Interstitial Cu in ZrO2 [P42/nmc] (with the pure elements as reservoirs) was studied in r²SCAN with HSE06 band edges (remark: a lower state may be missing; not checked against measurements), where its formation energy with Fermi level in mid gap equals 2.85 eV and its most stable charge with Fermi level in mid gap equals 1 e.

Within scalar-relativistic PBE0, a single gas-phase pair of neutral Li and Te atoms (lowest electronic state found, head-on collision, by centre-of-mass energy) (remark: not checked against measurements) is found to have a distance of closest approach (at 1000 eV) of 0.3369 Å and a distance of closest approach (at 3000 eV) of 0.2041 Å.

the gas-phase dissociative electron attachment e⁻ + BMeI2 → BMeI⁻ + I was studied in CCSD(T)//ωB97X-D3(BJ) (remark: not checked against measurements), where its thermochemical threshold energy at 0 K equals 2.32 eV.

the reaction As(CF$_{3}$)(g) + e⁻ → As⁺(g) + CF$_{3}$⁻(g) + e⁻ was studied in ωB97M-V//ωB97X-D3(BJ) (remark: not checked against measurements; an atom's spin-orbit lowering may be too small), where its thermochemical threshold energy at 0 K equals 10.19 eV.

Within r2SCAN, an O atom (bonded to 4 Zn; 3.20 Å from the defect) at an O vacancy holding one H (charge -1; as H on metal; the missing O was bonded to 2 Ga and 2 Zn; nearest metals Ga at 1.3 Å, Zn at 1.8 Å, Zn at 2.1 Å, Zn at 3.2 Å and Zn at 3.4 Å) in amorphous Ga-Zn oxide (Ga:Zn = 1:1) (remark: not checked against measurements; a learned potential made the glass; metals trap two of the electrons, and in HSE06 such forms are almost never as stable as charge +1; without the cell's charged background, about 0.2 eV higher per unit of positive charge; with the core hole its sign may differ) is found to have an initial-state O 1s binding-energy shift (relative to its element's mean in the defect-free film) of -0.26 eV and an initial-state O 1s binding-energy shift (relative to the same atom without the defect) of 0.06 eV.

Ga$_{\mathrm{Si}}$ in MoSi$_{2}$ [I4/mmm] was studied in r2SCAN (remark: not checked against measurements), where its formation energy relative to that of Ga's most stable site (extreme Mo-rich limit, where a native defect costs no energy) equals 0.00 eV, its formation energy relative to that of Ga's most stable site (extreme Si-rich limit, where a native defect costs no energy) equals 0.90 eV and its formation energy relative to that of Ga's most stable site (chemical potentials midway between their two extremes) equals 0.00 eV.

Within rev-vdW-DF2, the TS geometry for migration of atomic oxygen into Ir(111) (1.7 O atoms/nm², between its most stable site on the surface and that up to 2.15 Å deep) is found to have a vibrational frequency of O in the fixed host (lower of two modes across the path) of 658 cm⁻¹ and a vibrational frequency of O in the fixed host (higher of two modes across the path) of 660 cm⁻¹.

K on Zn's site in B4 ZnO (net spin 1 μB at charge 0 and 0 μB at charge -1) was studied in HISS (remark: this method missed its lab check), where its transition level above valence band (0/-1) equals 0.85 eV and its transition level below conduction band (0/-1) equals 2.61 eV.

Zr_Mo with adjacent adsorbed H in monolayer 2H-MoS$_{2}$ without substrate was studied in r²SCAN+rVV10 (remark: the same atoms are lower as another defect; a lower bound, as the guest's own compounds aren't counted; not checked against measurements), where its formation energy when neutral (Mo-rich, with Zr from hcp Zr and H from H2 gas) equals -0.27 eV and its formation energy when neutral (S-rich, with Zr from hcp Zr and H from H2 gas) equals -3.05 eV.

Within scalar-relativistic r²SCAN, a single gas-phase pair of neutral As and Pt atoms (lowest electronic state found, head-on collision, by centre-of-mass energy) (remark: not checked against measurements) is found to have a distance of closest approach (at 300 eV) of 0.918 Å, a distance of closest approach (at 1000 eV) of 0.680 Å and a distance of closest approach (at 3000 eV) of 0.503 Å.

Within B2GP-PLYP-D3(BJ)//ωB97X-D3(BJ), gaseous IrCl3 (name: iridium trichloride) is found to have an electronic energy of the singlet relative to the triplet of 0.20 eV.

Within r²SCAN+rVV10, the H$_{2}$S/α-MoO$_{3}$(010) adsorption system, bare surface (coverage 0.77 per nm², intact) (remark: not checked against measurements) is found to have an adsorption energy (negative if bound) of -0.24 eV.